DFT results

At the r²SCAN level, a Zn atom (bonded to 4 O; to 3 O without the defect; 2.67 Å from the defect) at interstitial H (charge -1; as a hydroxyl; nearest metals Zn at 2.4 Å, Ga at 2.4 Å, Zn at 2.5 Å, Zn at 2.7 Å and Zn at 2.7 Å) in non-crystalline Ga-Zn oxide of metal composition Ga:Zn = 1:5 (remark: not checked against measurements; a learned potential made the glass; metals trap two of the electrons, and in HSE06 such forms are almost never as stable as charge +1; includes a lasting rearrangement of the glass; without the cell's charged background, about 0.2 eV higher per unit of positive charge; with the core hole its sign may differ) shows an initial-state Zn 1s core-level shift (CLS) from the mean Zn binding energy in the defect-free film of -0.14 eV and a change in the atom's initial-state Zn 1s binding energy on introducing the defect of -0.94 eV.
At the r²SCAN level, a Zn atom (neighbours O at 1.92, 1.96, 2.00 and 2.07 Å; nearest metal Zn at 2.81 Å) in amorphous In-Zn oxide (In:Zn = 1:1) (defect-free, quenched sample 5) (remark: not checked against measurements; a learned potential made the glass) shows an initial-state Zn 1s core-level shift (CLS) from the mean Zn binding energy in the defect-free film of -0.18 eV.
According to r²SCAN, a Zn atom (bonded to 4 O; 2.83 Å from the defect) at an O vacancy (charge +2; the missing O was bonded to 2 Ga and 1 Zn; nearest metals Ga at 1.4 Å, Zn at 2.2 Å, Ga at 2.5 Å, Zn at 2.7 Å and Zn at 2.8 Å) in In-Ga-Zn oxide (amorphous, 2:1:3 metal atomic ratio) (remark: not checked against measurements; a learned potential made the glass; includes a lasting rearrangement of the glass; without the cell's charged background, about 0.2 eV higher per unit of positive charge; with the core hole its sign may differ) has an initial-state Zn 1s core-level shift (CLS) from the mean Zn binding energy in the defect-free film of 0.09 eV and a change in the atom's initial-state Zn 1s binding energy on introducing the defect of 0.52 eV.
At the r²SCAN level, a Zn atom (bonded to 4 O; 3.83 Å from the defect) at an O vacancy holding one H (charge +1; as H on metal; the missing O was bonded to 2 In and 2 Zn; nearest metals In at 1.9 Å, Zn at 2.0 Å, Zn at 2.2 Å, In at 3.0 Å and Ga at 3.0 Å) in In-Ga-Zn oxide (amorphous, 1:1:4 metal atomic ratio) (remark: not checked against measurements; a learned potential made the glass; without the cell's charged background, about 0.2 eV higher per unit of positive charge; with the core hole its sign may differ) shows an initial-state Zn 1s core-level shift (CLS) from the mean Zn binding energy in the defect-free film of -0.20 eV and a change in the atom's initial-state Zn 1s binding energy on introducing the defect of -0.06 eV.
At the r²SCAN level, a Zn atom (bonded to 4 O; 2.99 Å from the defect) at interstitial H (charge -1; as a hydroxyl; nearest metals Zn at 2.4 Å, Zn at 2.5 Å, Zn at 2.7 Å, Zn at 2.8 Å and Zn at 2.8 Å) in non-crystalline In-Zn oxide of metal composition In:Zn = 1:5 (remark: not checked against measurements; a learned potential made the glass; it may ionize in a larger cell; metals trap two of the electrons, and in HSE06 such forms are almost never as stable as charge +1; without the cell's charged background, about 0.2 eV higher per unit of positive charge; with the core hole its sign may differ) shows an initial-state Zn 1s core-level shift (CLS) from the mean Zn binding energy in the defect-free film of -0.35 eV and a change in the atom's initial-state Zn 1s binding energy on introducing the defect of -0.10 eV.
According to r²SCAN, a Zn atom (neighbours O at 1.99, 2.00 and 2.02 Å; H at 1.55 Å; nearest metal Zn at 2.93 Å; 1.55 Å from the defect) at interstitial H (charge -1; as H on metal; nearest metals Zn at 1.5 Å, Zn at 1.8 Å, Zn at 2.1 Å, Zn at 2.7 Å and Zn at 3.1 Å) in amorphous In-Zn oxide (In:Zn = 1:3) (remark: not checked against measurements; a learned potential made the glass; usually not the lowest form at this charge; without the cell's charged background, about 0.2 eV higher per unit of positive charge; with the core hole its sign may differ) has an initial-state Zn 1s core-level shift (CLS) from the mean Zn binding energy in the defect-free film of 0.34 eV and a change in the atom's initial-state Zn 1s binding energy on introducing the defect of 0.11 eV.
According to r²SCAN, a Zn atom (bonded to 4 O; 3.53 Å from the defect) at interstitial H (charge -1; as H on metal; nearest metals Ga at 1.5 Å, Ga at 2.6 Å, Zn at 2.9 Å, Zn at 3.0 Å and Ga at 3.1 Å) in amorphous Ga-Zn oxide (Ga:Zn = 1:2) (remark: not checked against measurements; a learned potential made the glass; usually not the lowest form at this charge; includes a lasting rearrangement of the glass; without the cell's charged background, about 0.2 eV higher per unit of positive charge; with the core hole its sign may differ) has an initial-state Zn 1s core-level shift (CLS) from the mean Zn binding energy in the defect-free film of -0.06 eV and a change in the atom's initial-state Zn 1s binding energy on introducing the defect of -0.15 eV.
According to r²SCAN, a Zn atom (neighbours O at 1.92, 1.94, 1.98 and 2.00 Å; nearest metal Zn at 2.88 Å; 2.71 Å from the defect) at interstitial H (charge +1; as a hydroxyl; nearest metals Zn at 2.3 Å, Zn at 2.5 Å, Zn at 2.5 Å, In at 2.6 Å and Zn at 2.7 Å) in non-crystalline In-Zn oxide of metal composition In:Zn = 1:2 (remark: not checked against measurements; a learned potential made the glass; without the cell's charged background, about 0.2 eV higher per unit of positive charge; with the core hole its sign may differ) has an initial-state Zn 1s core-level shift (CLS) from the mean Zn binding energy in the defect-free film of -0.02 eV and a change in the atom's initial-state Zn 1s binding energy on introducing the defect of 0.27 eV.